Simulation summary

We ran HSE06 on r²SCAN geometries on an O atom (bonded to 1 In and 2 Zn at 1.91 to 2.09 Å) in amorphous InGaZnO4 of low density (4.75 g/cm³) (defect-free, quenched sample 2) (remark: such values missed their lab check; a learned potential made the glass) and found that its C_Q(¹⁷O) is 5.33 MHz.